1. Na4BaHg3F12 in #204: r2SCAN average electron effective mass 0.72 m_e
2. Zn2Fe3RhO8 in #166: r2SCAN+U average electron effective mass 3.00 m_e
3. SrLaPS in #160: r2SCAN+rVV10 average electron effective mass 0.39 m_e
4. Rb2Pb2BiSb in #156: r2SCAN+rVV10 average electron effective mass 0.37 m_e
5. CuSc2SbO6 in #146: r2SCAN average electron effective mass 0.61 m_e
6. C8H16N2O6S in #15: r2SCAN+rVV10 average electron effective mass 22.00 m_e
7. CsPdPS4 in I4/mcm: r2SCAN+rVV10 average electron effective mass 0.84 m_e
8. CsKEu2I6 in #38: r2SCAN+rVV10 average electron effective mass 0.61 m_e
9. RaSr2In6O12 in #174: r2SCAN average electron effective mass 0.26 m_e
10. Li4TiO4 in #63: r2SCAN average electron effective mass 8.10 m_e
11. FrBCl4 in #31: r2SCAN+rVV10 average electron effective mass 0.46 m_e
12. CoCmO3 in #167: r2SCAN+U average electron effective mass 0.80 m_e
13. Sr2TiWO6 in #2: r2SCAN+U average electron effective mass 0.64 m_e
14. Ba3CoScO6 in #167: r2SCAN+U average electron effective mass 5.70 m_e
15. C12H10Br2 in C2/c: r2SCAN+rVV10 average electron effective mass 5.30 m_e
16. Mg3Fe3(PO4)4 in #1: r2SCAN+U average electron effective mass 27.00 m_e